monoclinic Zr4SSeTe6 (space group Pm, No. 6) by PET-MAD-S 1.6 (machine-learned potential) (remark: doubtful: it includes the strain energy of another functional's geometry) → E_f -1.1 eV atom⁻¹
trigonal WReS3Se (space group P3m1, No. 156) by PBE (remark: doubtful: it includes the strain energy of another functional's geometry) → E_f -0.5 eV atom⁻¹
orthorhombic GeBi2SeTe3 (space group Imm2, No. 44) by WC (remark: doubtful: it includes the strain energy of another functional's geometry) → E_f -0.1 eV atom⁻¹
hexagonal Ru2Ga (space group P63/mmc, No. 194) by PBEsol → E_f 0.1 eV atom⁻¹
YScH6O6 (space group P-6) by PBE (remark: doubtful: it includes the strain energy of another functional's geometry) → E_f -1.9 eV atom⁻¹
cubic GeCO4 (space group F-43m, No. 216) by LDA → E_f -1.2 eV atom⁻¹
fluorite hafnium dioxide by PBEsol → E_f -3.6 eV atom⁻¹ [experiment: HfO2 (phase not stated): formation enthalpy = -271.5 kcal/mol (298 K)]
hexagonal ErNi9P5 (space group P63/mmc, No. 194) by PBE → E_f -0.6 eV atom⁻¹
rhombohedral Sc2InGaO6 (space group R3, No. 146) by PBE (remark: doubtful: it includes the strain energy of another functional's geometry) → E_f -2.6 eV atom⁻¹
MnSbS2Br (space group C2/m), spins ferromagnetic by PBE (remark: doubtful: it includes the strain energy of another functional's geometry) → E_f -0.5 eV atom⁻¹
K5CoO4 (space group Pmn21) by PBE+U → E_f -1.4 eV atom⁻¹
orthorhombic ordered Ta0.5Nb0.5N (space group Pmm2, No. 25), Pmm2-ordered, unlike-pair fraction 17% by PET-MAD-S 1.6 (machine-learned potential) → E_f -1.4 eV atom⁻¹
tetragonal K2Na2PBr (space group P4mm, No. 99) by PET-MAD-S 1.6 (machine-learned potential) → E_f -0.9 eV atom⁻¹
rhombohedral CuAlTi2O6 (space group R3, No. 146) by PBEsol → E_f -2.6 eV atom⁻¹
tetragonal disilver selenide (Ag2Se) (space group I4/mmm, No. 139) by PBE+D3 → E_f 0.0 eV atom⁻¹ [experiment: Ag2Se (P212121): formation enthalpy = -38 kJ/mol (298 K)]
cubic Sr2SnPbO6 (space group Fm-3m, No. 225) by WC (remark: doubtful: it includes the strain energy of another functional's geometry) → E_f -2.0 eV atom⁻¹
TaNbSi2 (space group R-3m) by PET-OMAD-S (machine-learned potential) → E_f -0.2 eV atom⁻¹
InGaAl2Sb4 (space group Cm) by PET-MAD-S 1.6 (machine-learned potential) → E_f -0.2 eV atom⁻¹
rhombohedral ScBiAl2O6 (space group R3, No. 146) by PBE → E_f -2.6 eV atom⁻¹
rhombohedral Ta2NbN3 (space group R32, No. 155) by LDA → E_f -1.5 eV atom⁻¹
PtCoGeSi (space group P21/m) by PET-OMat-S (machine-learned potential) → E_f -0.5 eV atom⁻¹
YScGaN3 (space group Pmmm) by PET-MAD-S 1.6+D3(BJ) (machine-learned potential) → E_f -1.4 eV atom⁻¹
orthorhombic V8N5 (space group Cmmm, No. 65) by PBE → E_f -0.9 eV atom⁻¹
trigonal InBNP (space group P3m1, No. 156) by PET-OMat-S (machine-learned potential) → E_f -0.2 eV atom⁻¹
monoclinic ScCu2GaO4 (space group C2/m, No. 12) by PBEsol → E_f -1.9 eV atom⁻¹
orthorhombic Zr2TiVSi4 (space group Pmm2, No. 25) by r2SCAN → E_f -0.5 eV atom⁻¹
monoclinic ZrTiV2O8 (space group Cm, No. 8) by PBEsol → E_f -2.8 eV atom⁻¹
rhombohedral ordered AlP0.2Sb0.8 (space group R3m, No. 160) by rSCAN (remark: doubtful: it includes the strain energy of another functional's geometry) → E_f -0.3 eV atom⁻¹
orthorhombic LiZnF3 (space group Pnma, No. 62) by PBEsol → E_f -2.5 eV atom⁻¹
rhombohedral InGaO3 (space group R-3, No. 148) by PBEsol → E_f -1.8 eV atom⁻¹
rhombohedral Hf2ZrSiO8 (space group R3m, No. 160) by PBE → E_f -2.9 eV atom⁻¹
trigonal GeGa3SbS7 (space group P3m1, No. 156) by vdW-DF-cx (remark: doubtful: it includes the strain energy of another functional's geometry) → E_f -0.6 eV atom⁻¹